Computed values

With DFT (PBEsol), we obtain for Y5NiTe4 [No. 87] an incompressibility of 63 GPa.
With r2SCAN meta-GGA, we obtain for ZrRuCoMg [No. 216] an incompressibility of 150 GPa.
With SevenNet-l3i5 (machine-learned potential), we obtain for KIn3P2Te2 [P-4m2] (remark: doubtful: the cell is unstable against strain in DFT) an incompressibility of 31 GPa.
With PET-OMat-S (machine-learned potential), we obtain for WMn2GaB4 [No. 47] an incompressibility of 214 GPa.